Simulation summary

crystal	case	functional	remark	molecular adsorption energy (negative if bound) [eV]
Ru(0001), with a full layer of H in fcc hollows	aniline adsorbed, 1.01 nm² cell	RPBE//r2SCAN+rVV10	not checked against measurements	0.38
amorphous Si3N4 with 4.3 NH2 and 4.3 NH per nm²	bis(ethylcyclopentadienyl)ruthenium adsorbed on a full inhibitor layer of acetylacetone (enol) (bound by Hacac + NH2* → C5H7O2* + NH3; 3.4 per nm²), 1.16 nm² cell	rev-vdW-DF2//r2SCAN+rVV10	not checked against measurements; one patch of a glass that a learned potential made; the slab has a lower form	-0.67
amorphous Ta2O5 with 4.7 OH per nm²	MoO2Cl2 adsorbed on a full inhibitor layer of bis(dimethylamino)dimethylsilane (bound by SiMe2(NMe2)2 + H* → SiC4H12N* + C2H7N; 3.1 per nm²), 1.27 nm² cell	HSE06-D3(BJ)//r2SCAN+rVV10	not checked against measurements; one patch of a glass that a learned potential made; the slab has a lower form	-0.92
methylated amorphous SiO$_{2}$ with 2.8 Si-CH$_{3}$/nm² and 1.4 OH/nm² (model of SiOCH)	butyltrihydroxysilane adsorbed, 1.45 nm² cell	ωB97M-V//r2SCAN+rVV10	not checked against measurements; one patch of a glass that a learned potential made; the slab may have a lower form	-1.17
Si(110), with one H on each top Si atom	PCl3 adsorbed, 1.25 nm² cell	rev-vdW-DF2//r2SCAN+rVV10	not checked against measurements	-0.30
Mo(110) (clean surface)	bis(acetylacetonato)dioxomolybdenum adsorbed on a full inhibitor layer of bis(dimethylamino)dimethylsilane (bound by SiMe2(NMe2)2 → SiC6H17N2* + ½ H2; 2.0 per nm²), 1.54 nm² cell	rev-vdW-DF2//r2SCAN+rVV10	not checked against measurements; it binds more strongly between the inhibitors; the adsorbed precursor is ionized, so this holds only at about one per cell	-1.04
amorphous Al$_{2}$O$_{3}$ surface with an OH density of 7.2 nm⁻²	MoO2Cl2 adsorbed on a full inhibitor layer of pivalic acid (bound by tBuCOOH + OH* → C5H9O2* + H2O; 3.6 per nm²), less one molecule per cell,, 1.11 nm² cell	ωB97M-V//r2SCAN+rVV10	not checked against measurements; one patch of a glass that a learned potential made; the slab has a lower form	-1.08
Si$_{0.5}$Ge$_{0.5}$(100)-2×1 surface with one hydrogen atom bonded to each end of every dimer	PH3 adsorbed, 1.22 nm² cell	ωB97M-V//r2SCAN+rVV10	not checked against measurements; one random arrangement of the alloy	-0.30
W(110) (clean surface)	tricarbonyl(trimethylenemethane)ruthenium adsorbed on a full inhibitor layer of butylphosphonic acid (bound by BuPO3H2 → PC4H10O3* + ½ H2; 5.4 per nm²), less one molecule per cell,, 1.48 nm² cell	optB88-vdW//r2SCAN+rVV10	not checked against measurements; the reference layer relaxed to a lower form	-0.59
amorphous HfO$_{2}$ surface with an OH density of 6.7 nm⁻²	(cyclopentadienyl)tris(dimethylamido)hafnium adsorbed on a full inhibitor layer of iodoethane (bound by EtI → C2H5* + I*; 1.7 per nm²), 1.19 nm² cell	rev-vdW-DF2//r2SCAN+rVV10	not checked against measurements; one patch of a glass that a learned potential made	-0.93
Cu$_{2}$O(100) with 5.6×10¹⁴ cm⁻² bridging OH (copper native oxide model)	MoCl5 adsorbed on a full inhibitor layer of acetylacetone (enol) (bound by Hacac + OH* → C5H7O2* + H2O; 2.8 per nm²), less one molecule per cell,, 1.43 nm² cell	r2SCAN+rVV10	not checked against measurements	-2.72
amorphous WO3 with 4.1 OH per nm² (a model of tungsten's native oxide)	MoCl5 adsorbed on a full inhibitor layer of bis(dimethylamino)dimethylsilane (bound by SiMe2(NMe2)2 + 2 H* → SiC4H13N* + C2H7N; 2.0 per nm²), 1.46 nm² cell	rev-vdW-DF2//r2SCAN+rVV10	not checked against measurements; one patch of a glass that a learned potential made; other bonds change too	-0.61
bare TiN(100)	tetrakis(dimethylamido)hafnium adsorbed on a full inhibitor layer of acetic acid (bound by AcOH → C2H3O2* + ½ H2; 5.6 per nm²), 1.78 nm² cell	optB88-vdW//r2SCAN+rVV10	not checked against measurements; its electronic state is in doubt	-0.72
bare Cu(111)	phenol adsorbed, 0.88 nm² cell	optB88-vdW//r2SCAN+rVV10	not checked against measurements	-0.75
amorphous MoO3 with 4.1 OH per nm² (a model of molybdenum's native oxide)	tetrakis(dimethylamido)hafnium adsorbed on a full inhibitor layer of butanethiol (bound by BuSH + OH* → C4H9S* + H2O; 4.1 per nm²), less one molecule per cell,, 1.46 nm² cell	optB88-vdW//r2SCAN+rVV10	not checked against measurements; one patch of a glass that a learned potential made	-1.34
wurtzite-structure (B4) CoO(0001) with 5.7 bridging OH per nm², standing in for the native oxide of cobalt	HfCl4 adsorbed on a full inhibitor layer of butanethiol (bound by BuSH + OH* → C4H9S* + H2O; 5.7 per nm²), less one molecule per cell,, 1.40 nm² cell	rev-vdW-DF2//r2SCAN+rVV10	not checked against measurements; includes a rearrangement of the surface; this method nearly closes the oxide's gap	-0.59
amorphous TiO$_{2}$ surface with an OH density of 4.1 nm⁻²	tetrakis(dimethylamido)hafnium adsorbed on a full inhibitor layer of pyridine (bound by pyridine + H* → C5H6N*; 1.4 per nm²), 1.46 nm² cell	r2SCAN+rVV10	not checked against measurements; one patch of a glass that a learned potential made; the reference layer relaxed to a lower form	-1.87